DFT results

crystal	symmetry	theory	electron effective mass [electron masses]
Sr4GeP4	P42/nmc	r²SCAN+rVV10	0.66
thallium yttrium neptunium selenide (Tl4Y3NpSe8)	R-3m, #166	r²SCAN+rVV10	0.85
potassium erbium indium bromide (KErIn2Br6)	R3, #146	r²SCAN+rVV10	1.20
iron neptunium bromide (FeNpBr6)	P-31m, #162	r²SCAN+U+rVV10	17.00
Y2BeAlBO7	P21	DFT-r2SCAN	1.00
C6H5Cl3Se	P-1, #2	r²SCAN+rVV10	1.30
Cs2HgSiF6	Fm-3m, #225	DFT-r2SCAN	1.20
zinc tin vanadium fluoride (ZnSnVF6)	P-31c, #163	r²SCAN+U	0.64
radium magnesium sulfide (RaMg2S3)	Immm, #71	DFT-r2SCAN	0.46
potassium gallium oxide (KGaO2)	Pbca, #61	DFT-r2SCAN	0.40
CsC10	Im-3	DFT-r2SCAN	2.90
copper rhodium fluoride (CuRhF6)	P-31c, #163	DFT-r2SCAN	4.00
indium gallium chromium bromide (In2GaCrBr6)	R-3, #148	r²SCAN+U+rVV10	1.80
La3Si2O7Cl3	P21, #4	DFT-r2SCAN	34.00
YBO2Te	Cmc21, #36	DFT-r2SCAN	1.10
FeSb2O4	P42/mbc, #135	r²SCAN+U	1.20
KPH2S4	I222	DFT-r2SCAN	0.90
lanthanum gold indium telluride (La2AuInTe5)	Cmc21, #36	r²SCAN+rVV10	0.29
NaGaGeO4	I-4, #82	DFT-r2SCAN	0.42
sodium neptunium niobium nitride (Na3Np2NbN6)	P-1, #2	DFT-r2SCAN	8.90
chromium titanium oxide (Cr2Ti4O11)	P-1, #2	r²SCAN+U	2.10
gallium chromium niobium oxide (GaCrNbO6)	P42nm, #102	r²SCAN+U	6.60
gadolinium indium fluoride (GdInF6)	Fm-3m, #225	DFT-r2SCAN	1.90
NaPF6·H2O	Pnna	DFT-r2SCAN	0.62
calcium magnesium oxide (CaMg3O4)	Cmmm, #65	DFT-r2SCAN	0.37
BaLuCuFeO5	P4mm	r²SCAN+U	1.00
MgSi16O32	P2/m, #10	DFT-r2SCAN	1.40
SrCrTi(PO4)3	R3c	r²SCAN+U	8.70
Tl2Ac2HfS6	C2/m	r²SCAN+rVV10	0.63
rubidium neptunium plutonium telluride (Rb4NpPu3Te8)	R-3m, #166	r²SCAN+rVV10	17.00
Li3V(PO4)2	P-1, #2	r²SCAN+U	40.00
potassium lithium selenide (KLiSe)	P4/nmm, #129	DFT-r2SCAN	0.31